DFT results

At the PBEsol with the coupling to phonons level, Y6Ag2In (No. 71) shows a linear specific heat coefficient of 33.03 mJ/(mol K²). According to PBEsol with the coupling to phonons, Y2RhSi (No. 38) has a linear specific heat coefficient of 8.12 mJ/(mol K²). At the PBEsol with the coupling to phonons level, ZnAl (R-3m) shows a linear specific heat coefficient of 2.18 mJ/(mol K²). At the PBEsol with the coupling to phonons level, La4Mg (No. 87) shows a linear specific heat coefficient of 34.95 mJ/(mol K²).